formula & space group & case & method & remark & result \\
\hline
TlSeS & P2$_{1}$/c & - & TASK & - & directionally averaged hole effective mass (harmonic mean) 0.472 mₑ \\
ZrTiIr & Imma & -0.5% biaxial strain in the (001) plane & GGA-PBEsol & - & DOS within ~0.2 eV of E$_{F}$ 0.804 states/eV per atom; total energy per atom referenced to zero strain 0.773 meV/atom; mean biaxial stress (tension positive) -1.319 GPa \\
HgMgTe$_{2}$ & P6$_{3}$mc & - & GGA-PBEsol & doubtful: the gap is so narrow that the bands may be inverted & m$_{e}$* 0.03 mₑ \\
Ca$_{2}$GaTaO$_{6}$ & I4/m & - & GGA-PBEsol & without LO-TO splitting & ω$_{max}$(Γ) 848 cm⁻¹ \\
LaO2 & C2/m & - & MS1 & - & ΔE$_{f}$ -3.11 eV atom⁻¹ \\
C$_{4}$H$_{14}$Br$_{2}$CoN$_{2}$O$_{6}$ & P2$_{1}$/c & - & HISS & - & V/N 11.7 Å³ per atom \\
Nb8Re & I4/mmm & at 8 GPa & GAM & - & calculated bandgap 0.00 eV \\
chalcopyrite silver aluminium sulfide & - & - & AM05 & - & ΔE$_{f}$ -0.75 eV atom⁻¹ \\